DFT results

| Compound | Space group | System | Theory | Remark | Calculated E$_{gap}$ [eV] | lab value |
|---|---|---|---|---|---|---|
| monoclinic Ir$_3$Ni$_7$ | C2/m | (100) slab, 12.6-Å-thick slab | HSE06 | - | 0.00 | - |
| Cs2ThI6 | - | (111)-oriented film, film thickness ~14 Å, plane indexed on the ordered lattice, Br replacing the outermost I atoms | r2SCAN | - | 3.66 | - |
| orthorhombic Ag$_2$SiSeTe$_2$ | Cmc2$_1$ | - | PBEsol | - | 0.22 | - |
| orthorhombic PbSnSe$_2$ | Cmmm | (001) slab, 15.1-Å-thick slab | HISS | - | 0.78 | - |
| BaPt$_4$Al$_4$ | - | (101) surface slab, about 8 Å thick, orientation given in the ordered crystal's axes, with zinc in place of the outermost aluminum | HISS+SOC | - | 0.00 | - |
| TaMo3Se8 | Pm | sheet, 1 layer | HSE06 | - | 0.00 | - |
| TaIrNiZn | I-4m2 | - | MVS | - | 0.00 | - |
| TaVMoC2 | R3m | (11-20) surface, 7.6 Å film | HSE06 | - | 0.00 | - |
| trigonal YAgS$_2$ | P3m1 | - | r2SCANh | - | 3.21 | - |
| monoclinic InAl$_4$P$_2$As$_3$ | Cm | (010) slab, 6.0-Å-thick slab | HISS | - | 1.32 | - |
| tetragonal HoRh$_2$B$_2$C | I4/mmm | (100) slab, 3.7-Å-thick slab | r2SCAN | not the ground state | 0.00 | - |
| hexagonal RuCoNi$_2$ | P$\bar{6}$m2 | - | PBEsol+DMFT | - | 0.00 | - |
| orthorhombic HfSiC$_2$ | Pmc2$_1$ | (010) slab, 18.6-Å-thick slab | revTPSS | - | 0.27 | - |
| tetragonal rubidium calcium fluoride (RbCaF$_3$) | P4/mbm | - | HISS | - | 9.78 | RbCaF3 (Pm-3m): band gap = 10.9 eV |
| CuGeAsSe | R3m | (11-20) surface, 3.9 Å film | HSE06 | - | 1.70 | - |
| monoclinic InGa$_2$AsSb$_2$ | Cm | (010) slab, 4.3-Å-thick slab | HSEsol | - | 1.73 | - |
| VGe2 | I4/mmm | (100) surface, 9.7 Å film | HSE06 | - | 0.00 | - |
| tetragonal Mg$_3$PtAu$_2$ | P4/mmm | (110) slab, 4.5-Å-thick slab | r2SCAN+SOC | - | 0.00 | - |
| tetragonal Fe$_6$PtPdNi$_2$ | P4mm | (110) slab, 3.7-Å-thick slab | HSEsol | - | 0.00 | - |
| orthorhombic La$_3$Al$_3$Si | Imm2 | (010) slab, 4.4-Å-thick slab | r2SCAN | - | 0.00 | - |
| monoclinic gold(I) iodide (AuI) | C2/m | nanosheet, 1-layer | LDA | - | 1.89 | - |
| cubic ScHfZn$_2$ | Fm$\bar{3}$m | (110) slab, 6.9-Å-thick slab | HISS | - | 0.00 | - |
| hexagonal CaAuP | P6$_3$/mmc | (11$\bar{2}$0) slab, 4.2-Å-thick slab | HSE06 | - | 1.26 | - |
| orthorhombic LaNiAu$_2$ | Cmcm | (010) slab, 14.6-Å-thick slab | vdW-DF3-opt2 | - | 0.00 | - |
| rhombohedral CoPdNi$_2$ | R3m | (11$\bar{2}$0) slab, 3.8-Å-thick slab | PBEsol | - | 0.00 | - |
| AuB | Fmmm | - | LDA | - | 0.00 | - |
| orthorhombic BaIrAl$_2$In$_2$ | Pmc2$_1$ | - | vdW-DF3-opt1 | - | 0.00 | - |
| tetragonal BaO$_{10}$ | P4/mmm | - | vdW-DF-cx | - | 0.00 | - |
| tetragonal ZnAl | P4/nmm | (100) slab, 7.0-Å-thick slab | optB88-vdW | - | 0.00 | - |
| Ge3Te4 | R-3m | sheet, 2 layers | rVV10 | - | 0.00 | - |
| YAuCuIn | F-43m | (110) surface, 7.1 Å film | HSE06 | - | 0.00 | - |
| Y3C2 | - | (11-20) film, about 7 Å thick, with Lu for the outermost Y | r2SCAN | - | 0.00 | - |